First-principles data

crystal & space group & case & theory & enthalpy of formation [eV/atom] & experiment \\
\hline
hexagonal Cu3Cd2Sn & P6_3/mmc, hexagonal & - & r2SCAN meta-GGA & 0.07 & - \\
tetragonal K3NaO2 & P4_2/mcm, tetragonal & - & HSE06 hybrid DFT & -0.98 & - \\
TaCo3 & R-3m & - & r2SCAN meta-GGA & -0.08 & - \\
trigonal TlCo2SbO6 & P312, trigonal & - & r2SCAN meta-GGA & -1.33 & - \\
CdZn(OH)4 & Pc & - & r2SCAN+D4 & -1.21 & - \\
trigonal PrIrPtB & P3_212, trigonal & - & DFT (PBE) & -0.74 & - \\
V4W3Re5 & P4/mmm & - & r2SCAN meta-GGA & -0.28 & - \\
CaAl2Si2-type BaCd2As2 & - & - & DFT (PBE) & -0.66 & - \\
hexagonal lithium sodium carbonate (NaLiCO3) & P-6, hexagonal & - & r2SCAN meta-GGA & -1.94 & - \\
orthorhombic GaIrI6 & F222, orthorhombic & - & r2SCAN+D4 & -0.34 & - \\
monoclinic FeWCl5 & C2/m, monoclinic & - & r2SCAN+U+rVV10 & -1.12 & - \\
monoclinic Li4Cr3Mo5O16 & Cm, monoclinic & - & r2SCAN+U & -2.15 & - \\
orthorhombic TaVO4 & Cmmm, orthorhombic & - & DFT (PBE) & -2.56 & - \\
orthorhombic strontium bromate (Sr(BrO3)2) & Fdd2, orthorhombic & - & r2SCAN meta-GGA & -0.73 & - \\
Cd2Pt2O7 & Fd-3m & - & r2SCAN meta-GGA & -0.86 & - \\
cubic YRu2 & Fd-3m, cubic & ISPIN = 1 & r2SCAN meta-GGA & -0.28 & - \\
Cs2PdBr4 & P42/mnm & - & r2SCAN+rVV10 & -1.36 & - \\
Ta4N5 & I4/m & - & DFT (PBE) & -1.08 & - \\
tetragonal Nb5Se4 & I4/m, tetragonal & - & r2SCAN meta-GGA & -0.80 & - \\
monoclinic Na3VCl6 & P2_1/c, monoclinic & - & r2SCAN+U & -1.84 & - \\
monoclinic Ag5CuPt2O8 & C2/m, monoclinic & - & r2SCANh & -0.41 & - \\
orthorhombic BaRh4P4 & Cmmm, orthorhombic & - & r2SCAN meta-GGA & -0.94 & - \\
tetragonal copper gallium selenide (CuGaSe2) & P-4m2, tetragonal & - & HSE06 hybrid DFT & -0.62 & CuGaSe2 (I-42d): formation enthalpy = -316.6 kJ/mol, or -0.8203 eV/atom \\
cubic potassium hexachloroplumbate (K2PbCl6) & Fm-3m, cubic & - & r2SCAN+rVV10 & -1.57 & - \\